orthorhombic PtRbH2 [Cmcm, #63] was studied in hybrid DFT (HSE06), where its calculated band gap equals 0.0 eV.